Computed values

r2SCAN meta-GGA gives polar Pca2₁ ZrO$_2$ with anion-site N at 3.12% and charge-compensating O vacancies at 1.56% of the O sites ((001) film at -2% biaxial strain, Zr32O61N2 cell, single domain, axis 1 the long one and 3 along the polarization as counted from fluorite) (remark: not checked against measurements; functionals disagree widely) a piezoelectric modulus d$_{33}$,f of a laterally clamped film along the surface normal of -0.96 pm/V.
DD-PBE0 predicts that one added water molecule (whole or as two hydroxyls) in amorphous In-Ga oxide (In:Ga = 3:1) (at a site beside a void where it rests at charge 0 as two hydroxyls, with O bonded to Ga at 1.85 Å, In at 2.14 Å, and O bonded to In at 2.13 Å, In at 2.63 Å, Fermi level at the conduction band minimum, against water vapour) (remark: a learned potential made the glass; not checked against measurements, and a related check on crystals missed; without dispersion; one site in one model) has an energy required to form the defect in charge state 0 of -0.88 eV.
TASK predicts that an ordinary C–C bond in the vicinity of the interface of SiO$_2$ with the polar surfaces of 4H-SiC (model 4) (1.1 Å into the 4H-SiC from interface 1, the Si face, (0001), of 4H-SiC against SiO2) (remark: one site in one model; one charge is only metastable; the same calculation in HSE06 missed its lab check) has a position of the 0/-1 charge transition level relative to the valence-band maximum of 4H-SiC of 3.89 eV, a position of the 0/-2 charge transition level relative to the valence-band maximum of 4H-SiC of 3.61 eV and a position of the -1/-2 charge transition level relative to the valence-band maximum of 4H-SiC of 3.33 eV.
PBEsol on HSE06+D3(BJ) geometries predicts that an O vacancy (charge +2; 2.1 Å into the amorphous HfO2 from the interface; nearest its centre are O at 1.7 Å, Hf at 2.3 Å and O at 2.3 Å) in a stack of monolayer MoS$_2$ capped with amorphous HfO$_2$ (remark: atoms' shifts narrowly missed their lab check; one small model of the interface) has a defect-induced O 1s core-level binding-energy shift without final-state effects, for an individual atom 1.7 Å from the defect centre of 0.37 eV, a defect-induced Hf 4f core-level binding-energy shift without final-state effects, for an individual atom 2.3 Å from the defect centre of 0.32 eV, a defect-induced O 1s core-level binding-energy shift without final-state effects, for an individual atom 2.3 Å from the defect centre of 0.99 eV, a defect-induced Hf 4f core-level binding-energy shift without final-state effects, for an individual atom 2.4 Å from the defect centre of -0.03 eV, a defect-induced O 1s core-level binding-energy shift without final-state effects, for an individual atom 2.6 Å from the defect centre of 0.37 eV and a defect-induced Hf 4f core-level binding-energy shift without final-state effects, for an individual atom 2.6 Å from the defect centre of 0.34 eV.
ωB97M-V//r2SCAN+rVV10 gives LaCp3 adsorbed on α-cristobalite SiO2(101) with 4.9 single silanols per nm² (coverage 0.61 per nm², intact) (remark: the same calculation in r2SCAN+rVV10 missed its lab check) an E$_{slab}$+ads − E$_{slab}$ − E$_{ads}$,free of -1.66 eV.
r2SCAN meta-GGA predicts that La interstitial in a-AlN (charge +1, Fermi level at mid-gap, mean over cells' lowest sites) (remark: not checked against measurements; a learned potential made the glass; the glass settled further in some cells) has a solution energy with respect to elemental bulk La of -0.21 eV and a solution energy relative to a free lanthanum atom of -4.14 eV.
rev-vdW-DF2 predicts that Zn(N(CH3)2)(C2H5) adsorbed on Mo(110) (remark: this method missed its lab check) has a chemisorption or physisorption energy (negative if bound) of -2.68 eV and an energy of formation from Zn(s), CH$_4$(g), NH$_3$(g) and H$_2$(g) of 1.80 eV.
HSE06 on r2SCAN geometries predicts that a Ga atom (bonded to 4 O at 1.81 to 1.89 Å) (the lower in coupling of 2 such) in amorphous InGaZnO4 of low density (4.75 g/cm³) (defect-free, quenched sample 7) (remark: such values missed their lab check; a learned potential made the glass) has a C_Q(⁷¹Ga) of -17.7 MHz.